- Ru(0001) with 1 ML of H in fcc sites, surface Ru atom (bonded to H and 12 Ru; 2.1 Å below the adsorbate-free surface's top heavy atom; one of 3 alike) beside adsorbed atomic S, 0.99 nm⁻² coverage: r2SCAN on r2SCAN+rVV10 geometries ground-state q_Bader(Ru) 0.04 e, Q_Bader of Ru (final state, incl. core-hole charge) -0.26 e
- clean RuAl(110), surface Ru atom (bonded to H, 6 Al and 4 Ru, and to C of the adsorbate; 0.1 Å above the adsorbate-free surface's top heavy atom) beside reacted SiMe3(OMe) (split into C3H9OSi (on Al and Ru) and CH3 (on Al and Ru)), 1.00 nm⁻² coverage: r2SCAN on r2SCAN+rVV10 geometries (remark: other products may be lower) ground-state q_Bader(Ru) -1.56 e, Q_Bader of Ru (final state, incl. core-hole charge) -1.43 e